Simulation summary

Compound & System & Functional & Remark & Most stable defect charge state with the Fermi energy at the top of the silicon valence band [e] & Thermodynamically stable charge state for EF at the Si CBM [e] \\
\hline
Si vacancy near the interface of SiO2 on Si(001) under 1.5% biaxial compression & site with 4 bonded Si neighbours, 2.1 Å into Si from interface 1 & r²SCAN & one site in one model; shallow levels aren't counted & 1 & -1 \\